Simulation summary

crystal	space group	functional	average QTAIM atomic volume of Cr [Å³]	average QTAIM atomic volume of Ni [Å³]	average QTAIM atomic volume of P [Å³]
orthorhombic Cr₃NiP₂	Pmc2₁	DFT (r2SCAN)	10.2	11.1	15.9